Calculated properties

Task: estimate the DFT (r2SCAN) result for a pair made of a Sc dopant on a Ga site and a Be interstitial in gallium nitride (GaN) (charge state +2, Cs symmetry).
Answer: mean distance from Be to 3 N neighbours (for the defect's Be) 1.660 Å and net spin moment 0 μB